Within r²SCAN, polar orthorhombic (Pca21) Hf0.5Zr0.5O2 with Y on 12.5% of the cation sites, Ce on 6.25% of the cation sites and compensating vacancies on 3.12% of the O sites (stress-free, one quasi-random Hf13Zr13Y4Ce2O62 cell) (remark: not checked against measurements; the polar phase is strongly distorted; a more distorted form of the stress-free polar phase is lower) is found to have a Hill-averaged bulk modulus of 204 GPa and a shear modulus (Voigt–Reuss–Hill average) of 87 GPa.
the polar Pca2₁ phase of HfO2 with 6.25 cat.% Eu and compensating vacancies on 1.56% of O sites (unstressed, disorder represented by a single Hf30Eu2O63 quasirandom cell) was studied in HSE06 (remark: not checked against measurements), where its Hill-averaged bulk modulus equals 208 GPa and its shear modulus (Voigt–Reuss–Hill average) equals 107 GPa.
the polar Pca2₁ phase of Hf0.5Zr0.5O2 with 6.25 cat.% Sm and compensating vacancies on 1.56% of O sites (unstressed, disorder represented by a single Hf15Zr15Sm2O63 quasirandom cell) was studied in PBEsol (remark: not checked against measurements), where its Hill-averaged bulk modulus equals 204 GPa and its shear modulus (Voigt–Reuss–Hill average) equals 98 GPa.
Ni-doped m-ZrO2 (P21/c), 9.38 cat% Ni, with 4.69% compensating O vacancies (unstressed, disorder represented by a single Zr29Ni3O61 quasirandom cell) was studied in r²SCAN+rVV10 (remark: not checked against measurements), where its Hill-averaged bulk modulus equals 191 GPa and its shear modulus (Voigt–Reuss–Hill average) equals 83 GPa.
Within r²SCAN, cation-codoped polar orthorhombic ZrO2 containing La (6.25% of cation sites) and W (3.12% of cation sites) (unstressed, disorder represented by a single Zr29La2WO64 quasirandom cell) (remark: not checked against measurements) is found to have a Hill-averaged bulk modulus of 172 GPa and a shear modulus (Voigt–Reuss–Hill average) of 89 GPa.
Within PBEsol, orthorhombic HfO2 (Pca21, No. 29) with 12.5% of its cations replaced by Al, one (001) cation plane being filled before the adjacent one is started, and 3.12% of its O sites left vacant to balance the charge (fully relaxed Hf28Al4O62 supercell) (remark: not checked against measurements; uncertain, as one strain is very soft) is found to have a Hill-averaged bulk modulus of 173 GPa and a shear modulus (Voigt–Reuss–Hill average) of 76 GPa.
polar orthorhombic (Pca21) ZrO2 with Al on 6.25% of the cation sites, Y on 6.25% of the cation sites and compensating vacancies on 3.12% of the O sites (stress-free, one quasi-random Zr28Al2Y2O62 cell) was studied in r²SCAN (remark: not checked against measurements; a more distorted form of the stress-free polar phase is lower), where its Hill-averaged bulk modulus equals 181 GPa and its shear modulus (Voigt–Reuss–Hill average) equals 82 GPa.
Within HSE06, the polar Pca2₁ phase of HfO2 with 9.38 cat.% Cd and compensating vacancies on 4.69% of O sites (unstressed, disorder represented by a single Hf29Cd3O61 quasirandom cell) (remark: not checked against measurements) is found to have a Hill-averaged bulk modulus of 203 GPa and a shear modulus (Voigt–Reuss–Hill average) of 91 GPa.
Within LDA, La,Ce-codoped polar orthorhombic (Pca2_1) HfO2 with La on 6.25% and Ce on 3.12% of the cation sites and compensating vacancies on 1.56% of the O sites (unstressed, disorder represented by a single Hf29La2CeO63 quasirandom cell) (remark: not checked against measurements) is found to have a Hill-averaged bulk modulus of 221 GPa and a shear modulus (Voigt–Reuss–Hill average) of 104 GPa.
Within r²SCAN+rVV10, polar orthorhombic (Pca21) HfO2 with Zr on 25% of the cation sites, with the dopants filling adjacent cation planes in turn, normal to the polar phase's b axis (stress-free, Hf24Zr8O64 cell) (remark: not checked against measurements) is found to have a Hill-averaged bulk modulus of 226 GPa and a shear modulus (Voigt–Reuss–Hill average) of 119 GPa.
Within LDA, La,Gd-codoped polar orthorhombic (Pca2_1) ZrO2 with La on 3.12% and Gd on 3.12% of the cation sites and compensating vacancies on 1.56% of the O sites (unstressed, disorder represented by a single Zr30LaGdO63 quasirandom cell) (remark: not checked against measurements) is found to have a Hill-averaged bulk modulus of 210 GPa and a shear modulus (Voigt–Reuss–Hill average) of 100 GPa.
Within HSE06, polar orthorhombic (Pca21) HfO2 with Y on 12.5% of the cation sites and Ta on 12.5% of the cation sites (stress-free, one quasi-random Hf24Y4Ta4O64 cell) (remark: not checked against measurements) is found to have a Hill-averaged bulk modulus of 198 GPa and a shear modulus (Voigt–Reuss–Hill average) of 108 GPa.